Computed values

NbO8Te2Y (space group Cmce); r²SCAN; m_e* (DOS) 6.8 m₀; effective density of states at the conduction band edge at 300 K 4.5e+20 cm^-3; splitting between the lowest and second-lowest conduction bands 0.00 eV; effective mass (holes) 2.0 m₀; effective hole mass for density of states calculations 2.7 m₀; 300 K effective density of valence-band states N_V 1.1e+20 cm^-3
LiO5PZr (space group C2/c); r²SCAN; m_e* (DOS) 2.2 m₀; effective density of states at the conduction band edge at 300 K 8e+19 cm^-3; splitting between the lowest and second-lowest conduction bands 0.17 eV; effective mass (holes) 0.83 m₀; effective hole mass for density of states calculations 10 m₀; 300 K effective density of valence-band states N_V 7.9e+20 cm^-3
MgO3Zn2 (space group Cc); r²SCAN; m_e* (DOS) 0.27 m₀; effective density of states at the conduction band edge at 300 K 3.6e+18 cm^-3; splitting between the lowest and second-lowest conduction bands 4.75 eV; effective mass (holes) 2.2 m₀; effective hole mass for density of states calculations 3.6 m₀; 300 K effective density of valence-band states N_V 1.7e+20 cm^-3
Sc2Se4Zn (space group Fd-3m); r²SCAN; m_e* (DOS) 0.24 m₀; effective density of states at the conduction band edge at 300 K 3e+18 cm^-3; splitting between the lowest and second-lowest conduction bands 0.94 eV; effective mass (holes) 0.64 m₀; effective hole mass for density of states calculations 1.5 m₀; 300 K effective density of valence-band states N_V 4.4e+19 cm^-3
FeO6RhSr3 (space group R-3c); r²SCAN+U; m_e* (DOS) 16 m₀; effective density of states at the conduction band edge at 300 K 1.6e+21 cm^-3; energy separation to the next conduction band of the same spin 0.00 eV; ΔE from CBM to opposite-spin CBM 1.16 eV; effective mass (holes) 2.5 m₀; effective hole mass for density of states calculations 2.3 m₀
Ba4NpO12Zr3 (space group Im-3m); r²SCAN; m_e* (DOS) 8.7 m₀; effective density of states at the conduction band edge at 300 K 6.4e+20 cm^-3; energy separation to the next conduction band of the same spin 0.00 eV; effective mass (holes) 35 m₀; effective hole mass for density of states calculations 15 m₀; 300 K effective density of valence-band states N_V 1.5e+21 cm^-3
AgInSe4Sn (space group I-4); r²SCAN+rVV10; m_e* (DOS) 0.14 m₀; effective density of states at the conduction band edge at 300 K 1.3e+18 cm^-3; splitting between the lowest and second-lowest conduction bands 1.57 eV; effective mass (holes) 0.80 m₀; effective hole mass for density of states calculations 2.0 m₀; 300 K effective density of valence-band states N_V 6.9e+19 cm^-3
C14H10BrNO2 (space group P-1); r²SCAN+rVV10; m_e* (DOS) 2.3 m₀; effective density of states at the conduction band edge at 300 K 8.9e+19 cm^-3; splitting between the lowest and second-lowest conduction bands 0.06 eV; effective mass (holes) 4.7 m₀; effective hole mass for density of states calculations 3.5 m₀; 300 K effective density of valence-band states N_V 1.7e+20 cm^-3